Simulation summary

The recoil ejection of HfCl2 from the surface of reconstructed clean monoclinic HfO₂(001) after O → 2 Cl replacement at a density of 5.7 per nm² (outward normal recoil of the whole HfCl₂ group, 1 Hf-O and 2 Hf-Cl bonds to the surface, Hf 1.98 Å below the highest atom, 1.06 nm² cell at 0 K) was studied in r²SCAN molecular dynamics (remark: not checked against measurements; may be off, as the trajectory didn't conserve energy well; the threshold for a recoil of one of its atoms alone could be quite different), where its recoil threshold Eth, Hf removed as HfCl₄ equals 3.91 eV.
Within r²SCAN molecular dynamics, the recoil ejection of H from the surface of Si(110), with one H on each top Si atom, then modified (added HCl: 3.2 per nm²) (kick along the outward normal to the H atom, which has 1 H-Si bond to the surface and lies 0.97 Å below the highest atom, 1.25 nm² cell at 0 K) (remark: this method missed its lab check on differences between elements' cohesive energies) is found to have a recoil ejection threshold of 4.06 eV and a recoil threshold in units of the frozen-atom removal energy of 1.09.
Within r²SCAN molecular dynamics, the recoil ejection of Zn from the surface of rearranged amorphous InGaZnO₄ with OH (Zn sitting 1.66 Å below the top atom, 4-fold coordinated to substrate O, kicked straight out along the normal, lateral cell area 1.16 nm², 0 K) (remark: not checked against measurements; may be off, as the trajectory didn't conserve energy well; it passes close to another atom; a learned potential made the glass) is found to have a recoil threshold Eth, Zn removed as ZnO(OH) of 14.6 eV.
Within r²SCAN molecular dynamics, the recoil ejection of H from the surface of OH-covered α-Al₂O₃(0001), 15.3 bridging OH per nm² (outermost H coordinated to 1 O of the surface, kicked straight out along the normal, lateral cell area 1.37 nm², 0 K) (remark: not checked against measurements) is found to have a recoil ejection threshold of 5.18 eV and a recoil threshold in units of the frozen-atom removal energy of 1.03.
Within r²SCAN molecular dynamics, the recoil ejection of Ge from the surface of 2×1-reconstructed Si₀.₅Ge₀.₅(100) with one H on each dimer atom, modified by H-to-F replacement at 4.9 per nm² (kick along the outward normal to the Ge atom, which has 2 Ge-Si and 1 Ge-Ge bonds to the surface and lies 2.62 Å below the highest atom, 1.22 nm² cell at 0 K) (remark: not checked against measurements; a weaker kick sends it skimming sideways, and might free it in the end) is found to have a recoil ejection threshold of 7.36 eV and a recoil threshold in units of the frozen-atom removal energy of 1.29.
The recoil ejection of MoCl from the surface of molybdenum (100) (clean starting surface, added chlorine coverage 1.3 nm⁻²) (kick along the outward normal to the group MoCl as a whole with ligands that it shared with its neighbours, which has 9 Mo-Mo and 1 Cl-Mo bonds to the surface and whose Mo lies 2.11 Å below the highest atom, 0.79 nm² cell at 0 K) was studied in r²SCAN molecular dynamics (remark: this method missed its lab check on differences between elements' cohesive energies; the threshold for a recoil of one of its atoms alone could be quite different), where its recoil ejection threshold equals 7.86 eV and its recoil threshold in units of the frozen-atom removal energy equals 1.04.
The recoil ejection of SiF from the surface of initially bare β-Si3N4(10-10), then modified (added HF: 0.8 per nm²) (kick along the outward normal to the group SiF as a whole, which has 3 Si-N bonds to the surface and whose Si lies 1.58 Å below the highest atom, 1.32 nm² cell at 0 K) was studied in r²SCAN molecular dynamics (remark: not checked against measurements; the threshold for a recoil of one of its atoms alone could be quite different), where its recoil ejection threshold equals 14.6 eV and its recoil threshold in units of the frozen-atom removal energy equals 1.18.